First-principles data

gallium bismuth arsenide Ga₂BiAs (R3m); DFT (PBEsol); bulk modulus 51 GPa
half-Heusler lithium zinc antimonide; DFT (PBEsol); volume 20.9 Å³/atom
ordered ZnPSe₂.₅S₀.₅ (P1); evGW0@PBEsol; computed band gap 2.52 eV
KNa2Au3As2 (R-3m); DFT (PBEsol); shear modulus (Hill average) 14.66 GPa; Young's modulus (Hill average) 38.41 GPa; elastic constant C11 51.45 GPa; elastic constant C12 24.68 GPa; elastic constant C13 22.61 GPa; elastic constant C33 61.32 GPa
TaRuCo (P63/mmc); r2SCAN meta-GGA; volume 13.6 Å³/atom
Si3CO8 (C2); HSE06+BSE; binding energy of the lowest direct exciton 1.034 eV; refractive index at 589 nm with excitons 1.640
barium palladium zinc silicide BaPdZn₂Si (I4mm); DFT (PBEsol); volume 20.0 Å³/atom
C (Fd-3m); PET-OMat-S (machine-learned potential); mean lattice thermal conductivity at 300 K 2245 W/(m K); mean lattice thermal conductivity at 300 K with a single isotope of each element 3178 W/(m K) [measured: thermal conductivity 2000 W/(m K) (diamond)]
beryllium mercury zinc sulfide BeHgZn₂S₄ (R3m); r2SCAN+D3(BJ)+SOC (remark: doubtful: it includes the strain energy of another functional's geometry); formation energy -0.83 eV/atom
Cu2 Ni1 P4 Pt1 Sr4 (Imm2), (001)-plane biaxial strain: -2%; MACE-MPA-0 (machine-learned potential); volume 20.5 Å³/atom
titanium niobium molybdenum silicide TiNbMoSi₆ (P2); MACE-MPA-0 (machine-learned potential); shear modulus (Hill average) 145.2 GPa; Young's modulus (Hill average) 356.5 GPa; Poisson's ratio (Hill average) 0.228; longitudinal speed of sound in a polycrystal 8.809 km/s; transverse speed of sound in a polycrystal 5.229 km/s; elastic Debye temperature 713.9 K
sodium copper silver chloride Na₂CuAg₃Cl₆ (C2), (100)-plane biaxial strain: -1.2%; HSE06 hybrid DFT; computed smallest direct gap 2.725 eV